Simulation summary

Task: estimate the r2SCAN+rVV10 and HSE06 result for CsCuCl3 (space group P6122).
Answer: strongest infrared line 256 cm-1, strongest infrared line's intensity 99.5 km/mol, total infrared intensity 440 km/mol and highest polar longitudinal frequency 294 cm-1

Q: What does r2SCAN+rVV10 give for LiBaSb (space group P6<sub>3</sub>/mmc) (T/K = 600)?
A: The median free path (heat carriers) is 11 nm, the median speed (heat carriers) is 1.8 km/s and the median lifetime (heat carriers) is 6.2 ps.